Simulation summary

rev-vdW-DF2 run on C5FeO5 in C2/c finished: calculated energy gap = 3.52 eV
r²SCAN+rVV10 run on WNb3S7Te in Pm, +1.2% biaxial strain in the (001) plane finished: DOS near E_F (about ±0.4 eV) = 0.534 states/eV per atom, strain energy = 4.075 meV/atom, ⟨σ_∥⟩ (tension positive) = 2.805 GPa